Cs2ReBr5F (space group I4mm) / r²SCAN+rVV10 / abs(C<sub>Q</sub>) for Re: 640 MHz / highest pure quadrupole resonance frequency of rhenium: 192 MHz / EFG tensor eigenvalue V<sub>zz</sub> for F: 11.5 ×10²¹ V/m² / EFG asymmetry parameter η at the F site: 0.00
SrCaLa<sub>2</sub>Se<sub>4</sub> (space group P2/m) / r²SCAN+rVV10 / abs(C<sub>Q</sub>) for Ca: 0.106 MHz / highest pure quadrupole resonance frequency of calcium: 0.023 MHz
Bi<sub>2</sub>ZnTiO<sub>6</sub> (space group I4mm) / r2SCAN / abs(C<sub>Q</sub>) for Zn: 17.3 MHz / highest pure quadrupole resonance frequency of zinc: 5.19 MHz / EFG tensor eigenvalue V<sub>zz</sub> for Ti: 0.99 ×10²¹ V/m² / EFG asymmetry parameter η at the Ti site: 0.00 / abs(C<sub>Q</sub>) for Ti: 5.89 MHz / highest pure quadrupole resonance frequency of titanium: 1.26 MHz
KCoC4O4 (space group C2/c) / r2SCAN / abs(C<sub>Q</sub>) for Co: 9.95 MHz / highest pure quadrupole resonance frequency of cobalt: 2.07 MHz
SrCuMg30O32 (space group P4/mmm) / r²SCAN+U / abs(C<sub>Q</sub>) for Cu: 96.9 MHz / highest pure quadrupole resonance frequency of copper: 48.4 MHz
TlP<sub>2</sub>IO<sub>8</sub> (space group C2/m) / r2SCAN / abs(C<sub>Q</sub>) for I: 244 MHz / highest pure quadrupole resonance frequency of iodine: 72.8 MHz
Ag<sub>2</sub>CuGaS<sub>4</sub> (space group I-4) / r2SCAN / abs(C<sub>Q</sub>) for Ga: 1.20 MHz / highest pure quadrupole resonance frequency of gallium: 0.599 MHz / EFG tensor eigenvalue V<sub>zz</sub> for S: 4.27 ×10²¹ V/m² / EFG asymmetry parameter η at the S site: 0.22 / abs(C<sub>Q</sub>) for S: 7.16 MHz / highest pure quadrupole resonance frequency of sulfur: 3.61 MHz
KLiFeCl4 (space group P21) / r²SCAN+U+rVV10 / abs(C<sub>Q</sub>) for Li: 0.027 MHz / highest pure quadrupole resonance frequency of lithium: 0.014 MHz / EFG tensor eigenvalue V<sub>zz</sub> for Fe: 17.7 ×10²¹ V/m² / EFG asymmetry parameter η at the Fe site: 0.26
CuSbTe (space group C2/m) / r²SCAN+rVV10 / abs(C<sub>Q</sub>) for Sb: 255 MHz / highest pure quadrupole resonance frequency of antimony: 67.7 MHz / EFG tensor eigenvalue V<sub>zz</sub> for Te: 39.8 ×10²¹ V/m² / EFG asymmetry parameter η at the Te site: 0.33
HoAlGe (space group Cmcm) / r2SCAN / abs(C<sub>Q</sub>) for Ge: 29.6 MHz / highest pure quadrupole resonance frequency of germanium: 4.86 MHz
La<sub>6</sub>RuAu<sub>2</sub>O (space group P2<sub>1</sub>/c) / r2SCAN / abs(C<sub>Q</sub>) for O: 0.466 MHz / highest pure quadrupole resonance frequency of oxygen: 0.140 MHz
CaFe<sub>2</sub>Al<sub>2</sub>B (space group P4/mmm) / r2SCAN / abs(C<sub>Q</sub>) for B: 1.64 MHz / highest pure quadrupole resonance frequency of boron: 0.819 MHz
LiCoCl<sub>3</sub> (space group P2<sub>1</sub>/m) / r²SCAN+U+rVV10 / abs(C<sub>Q</sub>) for Co: 4.97 MHz / highest pure quadrupole resonance frequency of cobalt: 1.03 MHz
La<sub>3</sub>Ni<sub>2</sub>Ru<sub>2</sub>P<sub>4</sub> (space group P-3m1) / r2SCAN / abs(C<sub>Q</sub>) for Ru: 48.9 MHz / highest pure quadrupole resonance frequency of ruthenium: 14.7 MHz
MnCu<sub>3</sub> (space group Pm-3m) / r2SCAN / abs(C<sub>Q</sub>) for Cu: 5.96 MHz / highest pure quadrupole resonance frequency of copper: 2.98 MHz
Pt2HfAl (space group P63/mmc) / r2SCAN / abs(C<sub>Q</sub>) for Al: 14.7 MHz / highest pure quadrupole resonance frequency of aluminum: 4.42 MHz
CoAlTeO<sub>6</sub> (space group C2/c) / r²SCAN+U / abs(C<sub>Q</sub>) for Al: 2.40 MHz / highest pure quadrupole resonance frequency of aluminum: 0.679 MHz / EFG tensor eigenvalue V<sub>zz</sub> for Te: 3.33 ×10²¹ V/m² / EFG asymmetry parameter η at the Te site: 0.02
KLi<sub>2</sub>VS<sub>4</sub> (space group Ama2) / r²SCAN+rVV10 / abs(C<sub>Q</sub>) for V: 1.66 MHz / highest pure quadrupole resonance frequency of vanadium: 0.331 MHz
Li<sub>2</sub>InVF<sub>6</sub> (space group P1) / r²SCAN+U / abs(C<sub>Q</sub>) for V: 12.0 MHz / highest pure quadrupole resonance frequency of vanadium: 2.56 MHz
LaAu4In2 (space group I4/mmm) / r2SCAN / abs(C<sub>Q</sub>) for In: 13.6 MHz / highest pure quadrupole resonance frequency of indium: 2.27 MHz
NbNiAl (space group Imma) / r2SCAN / abs(C<sub>Q</sub>) for Ni: 7.51 MHz / highest pure quadrupole resonance frequency of nickel: 4.21 MHz / EFG tensor eigenvalue V<sub>zz</sub> for Al: -0.60 ×10²¹ V/m² / EFG asymmetry parameter η at the Al site: 0.79 / abs(C<sub>Q</sub>) for Al: 2.12 MHz / highest pure quadrupole resonance frequency of aluminum: 0.581 MHz
HfZr (space group C2/m) / r2SCAN / abs(C<sub>Q</sub>) for Zr: 20.6 MHz / highest pure quadrupole resonance frequency of zirconium: 6.17 MHz
Ni<sub>8</sub>Pd<sub>2</sub>Cu (space group P-1) / r2SCAN / abs(C<sub>Q</sub>) for Cu: 5.79 MHz / highest pure quadrupole resonance frequency of copper: 2.92 MHz
GaSbCl<sub>6</sub> (space group P2<sub>1</sub>/c) / r²SCAN+rVV10 / abs(C<sub>Q</sub>) for Sb: 418 MHz / highest pure quadrupole resonance frequency of antimony: 111 MHz